Calculated properties

According to PBE+D3(BJ), AsHfI in P3m1, #156 (+1% biaxial strain in the (0001) plane) (remark: without LO-TO splitting) has a highest phonon wavenumber at q = 0 (without LO–TO splitting) of 210 cm⁻¹.

According to DFT (PBEsol), Mg2BVO6 in R3 (-3% uniaxial strain along [11-20]) has an electron effective mass of 3.03 m_e.

At the PBE+D3(BJ) level, Re2Se3Te in P3m1 (on the lattice of W2Se3Te) shows a DOS within ~0.2 eV of E_F of 0.774 states/eV per atom, a degree of spin polarisation around E_F of 19.47 % and a largest local magnetic moment (spin contribution) of 0.357 μB.

At the DFT (PBEsol) level, CoNi6Pd in P4/mmm, #123 shows a formation energy per atom of 0.02 eV/atom.

At the PET-OMat-S (machine-learned potential) level, C2HgSc in P4/nmm, #129 (remark: without LO-TO splitting) shows a highest phonon wavenumber at q = 0 (without LO–TO splitting) of 1608 cm⁻¹.

At the DFT-LDA level, ordered SnS1.5Se0.25Te0.25 in P3m1, #156 (remark: doubtful: it includes the strain energy of another functional's geometry) shows a formation energy per atom of -0.18 eV/atom.

According to r2SCAN meta-GGA, RhRu9 in P-6m2, #187 (-1% biaxial strain in the (0001) plane) has a unit-cell edge length a of 2.680 Å, a unit cell dimension c of 21.51 Å, a crystal density of 12.57 g/cm3, a mean nearest-neighbour distance of 2.637 Å, a minimum first-shell distance around Ru of 2.619 Å and a maximum first-shell Ru–neighbour separation r_max of 2.686 Å.

At the DFT (PBE) level, WZrSi2O8 in Pm shows a DOS within ~0.4 eV of E_F of 0.229 states/eV per atom.

At the r²SCAN+rVV10 level, ordered NiGe0.25Si0.75 in Pm, #6 (+1.5% uniaxial strain along [001]) shows a computed energy gap of 0.00 eV.

At the Stillinger-Weber (force field) level, ordered HgS0.25Se0.25Te0.5 in P-42m, #111 (remark: without LO-TO splitting) shows a highest phonon wavenumber at q = 0 (without LO–TO splitting) of 323 cm⁻¹.

At the DFT-LDA level, CoSi (cobalt monosilicide) in F-43m, #216 shows a DOS within ~0.2 eV of E_F of 0.495 states/eV per atom and a ⟨v_F⟩ of 5.772 10⁵ m/s.

According to DFT-LDA, HfS6Sn2 in P-3m1, #164 has a computed minimum direct band gap of 1.511 eV.